Calculated properties

monoclinic ZnCs₂Sb₂Te₅ [P2₁/m, No. 11] by HSEsol -> volume 37 Å³/atom
MgNb2N4 [P3] by r2SCAN+rVV10 -> volume 13 Å³/atom
monoclinic V₂SnO₅ [C2/c, No. 15] by r2SCAN+U -> formation energy -2.3 eV/atom
tetragonal TcW₄ [I4/m, No. 87] by r²SCAN -> shear modulus 153 GPa, Young's modulus 396 GPa
La2V5Sb3 [R-3m] by r2SCAN+rVV10 -> net magnetic moment 0.0 μB/atom
monoclinic RuAgS₃ [P2₁, No. 4], spin-unpolarized by r2SCAN+rVV10 -> volume 17 Å³/atom
tetragonal Ti₁₈BaN₁₈ [P4/mmm, No. 123] by r²SCAN -> volume 11 Å³/atom
monoclinic CoMgTe₃ [C2/m, No. 12] by r2SCAN+rVV10 -> formation energy -0.4 eV/atom
hexagonal GaCuFe [P6₃/mmc, No. 194] by r²SCAN -> density 8.26 g/cm³, energy above competing phases 81 meV/atom, cohesive energy 3.84 eV/atom, states at Fermi level 0.43 per eV per atom
rhombohedral Ni₄ZnO₈ [R-3m, No. 166] by HSE06 -> volume 11 Å³/atom
hexagonal Al₂B [P-6m2, No. 187] by r²SCAN -> net magnetic moment 0.0 μB/atom
MgNi2Pd9Te2 [P4mm] by GGA-PBEsol (remark: the magnetic order is undecided) -> largest atomic moment 0.88 μB, magnetisation 0.12 T, size of the spin polarisation at Fermi level 45 %, lead of parallel spins over the best other order 1 meV per magnetic atom
Hf2MnIn [P4/mmm], double counting: fixed, bands: pbesol, kelvin: 600 by PBEsol+DMFT at 600 K with a fixed double counting -> magnetic ions' share of the states at the poorer edge of the gap by DMFT, taken as 0 if there is no gap or a wide band sets it 0.00 %
cubic CdCoTb₄ [F-43m, No. 216] by r²SCAN -> bulk modulus 60 GPa
triclinic VPbCsSe₄ [P-1, No. 2] by HSE06 -> calculated least direct gap 2.14 eV, calculated band gap with spin-orbit coupling 2.02 eV
rhombohedral RhW₃P₂ [R-3m, No. 166] by r2SCAN+rVV10 -> volume 15 Å³/atom
tetragonal Y₅B [I4/m, No. 87] by r²SCAN -> net magnetic moment 0.0 μB/atom
tetragonal FeLuC [P4₂/mmc, No. 131] by GGA-PBEsol -> formation energy -0.3 eV/atom
rhombohedral Ni₂NbHf [R-3m, No. 166], spin-unpolarized by r²SCAN -> density 10.92 g/cm³, cohesive energy 5.80 eV/atom, states at Fermi level 0.897 per eV per atom
Bi4O2(SO4)S3 [P1] by r2SCAN+rVV10 -> density 7.16 g/cm³, energy above competing phases 70 meV/atom, cohesive energy 3.92 eV/atom
trigonal ZrB₃ [P-3m1, No. 164] by r²SCAN -> density 5.38 g/cm³, energy above competing phases 95 meV/atom, cohesive energy 6.77 eV/atom, states at Fermi level 0.15 per eV per atom
orthorhombic Ru₂ZrO₅ [Pmn2₁, No. 31] by PET-OMat, harmonic, on a structure that the potential relaxed and DFT didn't -> lowest optical phonon at Γ (negative if imaginary) by a learned potential 20 cm⁻¹, highest phonon at Γ without the LO shift by a learned potential 767 cm⁻¹, lowest phonon among the waves that double the cell (negative if imaginary) by a learned potential -34 cm⁻¹, most imaginary phonon (negative, or 0 if there is none) by a learned potential -45 cm⁻¹, top of the phonon spectrum by a learned potential 783 cm⁻¹
orthorhombic Ni₃NaO₆ [Cmcm, No. 63], temperature: 300 by Boltzmann equation in PET-OMat, on a structure that the potential relaxed and DFT didn't -> mean width of the phonons, as a share of their frequency, at 300 K by the Boltzmann equation in a learned potential 3.37 %, share of the lattice thermal conductivity that is tunnelling between modes at 300 K by the Boltzmann equation in a learned potential 6.00 %, share of the heat-carrying phonons' scattering that is by four-phonon collisions at 300 K by the Boltzmann equation in a learned potential 10.8 %, free path beyond which half of the heat is carried at 300 K by the Boltzmann equation in a learned potential 8.9 nm
hexagonal ScFeO₃ by r2SCAN+U -> shear modulus 80 GPa, Young's modulus 211 GPa